Simulation summary

| Crystal | Case | Method | Remark | Defect charge q for the Fermi level at that of the electrode [e] | Number of electrons the electrode gains from the defect, from Bader analysis | Nearest-neighbor distance of the La atom, to O [angstrom] | Lanthanum Bader charge [e] |
|---|---|---|---|---|---|---|---|
| La replacing Hf in the TiN(001)/m-HfO2(010)/TiN(001) MIM stack | distance to the outermost electrode plane 8.3 Å, interface 1, in HfO2 (monoclinic), coordination 7 O, sheet density 9.4×10¹³ cm⁻² | DFT-HSE06 | one site in one model | -1 | -0.46 | 2.24 | 2.18 |